compound  space group  method  result
TiVW2N4  Amm2  DFT (r2SCAN)  density of states within about 0.2 eV of the Fermi level 0.303 states/eV per atom
NbFeSb  F-43m  DFT-PBEsol  volume 17 Å³/atom
Ba3MgO4  Pm-3m  DFT (r2SCAN)  hole mass (harmonic mean over directions) 0.871 m_e
WPt5  P-62m  DFT-PBEsol  density 21.34 g/cm³; mean distance to the nearest neighbour 2.745 Å; lattice constant a 4.794 Å; lattice constant c 4.534 Å; mean distance from the Pt site to its 12 nearest neighbours 2.772 Å